First-principles data

Hf4Zr3Ti (Pmn21, #31) by SevenNet-l3i5 (machine-learned potential) (remark: without LO-TO splitting) -> highest optical phonon frequency at Γ 147 1/cm